low-density amorphous InGaZnO4 (mass density 5.53 g/cm³) containing an H_i defect, 168-atom sample no. 8 by HISS + transition-state theory with r2SCAN prefactors (remark: a learned potential made the glass; the activation energy is too high, to judge by measurements) => lg(D / cm² s⁻¹) at 100 °C, Fermi level at E_C, with trapping at charge -1 -21.6, lg(D / cm² s⁻¹) at 200 °C, Fermi level at E_C, with trapping at charge -1 -17.2
an O vacancy in amorphous In-Ga-Zn oxide (In:Ga:Zn = 3:1:1), mean over samples by r2SCAN + transition-state theory (remark: a learned potential made the glass; not checked against measurements) => lg(D / cm² s⁻¹) at 100 °C, Fermi level at E_C, with trapping at charge 0 -19.0, lg(D / cm² s⁻¹) at 200 °C, Fermi level at E_C, with trapping at charge 0 -15.4
interstitial H in amorphous Ga-Zn-O with an Ga/Zn atomic ratio of 1/2, 156-atom sample no. 3 by HISS + transition-state theory with r2SCAN prefactors (remark: a learned potential made the glass; the activation energy is too high, to judge by measurements) => log₁₀ D_q (cm² s⁻¹), q = +1, at 100 °C -21.8, log₁₀ D_q (cm² s⁻¹), q = +1, at 200 °C -17.4, log₁₀ D_q (cm² s⁻¹), q = +1, at 300 °C -14.5, log₁₀ D_q (cm² s⁻¹), q = +1, at 400 °C -12.5